## RuAl5 (space group Pmmm)
HSE06 results
enthalpy of formation: -0.30 eV/atom

## Ba1 Pt1 Sb1 (space group P-6m2)
PET-MAD-S 1.6 (machine-learned potential) results
enthalpy of formation: -1.10 eV/atom

## Cd4 Hg1 S4 Se1 (space group R3m)
PET-OMat-S (machine-learned potential) results
enthalpy of formation: -0.53 eV/atom

## C1 Fe2 Ga1 (space group C2/m)
r2SCAN results
remark: not the ground state
enthalpy of formation: 0.13 eV/atom

## Bi1 Hf1 Mg1 (space group P4/nmm)
r2SCAN+SOC results
enthalpy of formation: -0.28 eV/atom

## Ge2BiGaTe5 (space group Cm)
SG4 results
enthalpy of formation: -0.09 eV/atom

## MnFeSn2 (space group Fm-3m)
PBEsol results
enthalpy of formation: 0.28 eV/atom

## Mo2 Se3 Te1 (space group C2/m)
BEEF-vdW results
enthalpy of formation: -0.52 eV/atom

## Mn2 Si1 Sn1 Y1 (space group Cmcm)
PBEsol results
enthalpy of formation: -0.38 eV/atom

## Ge3 Pb1 (space group I-42d)
SevenNet-l3i5 (machine-learned potential) results
enthalpy of formation: 0.14 eV/atom

## Al4 N3 Sb1 (space group Pmm2)
LDA results
enthalpy of formation: -1.04 eV/atom

## Ag1 Hf1 Nb1 O5 (space group C2/c)
BLYP results
enthalpy of formation: -2.67 eV/atom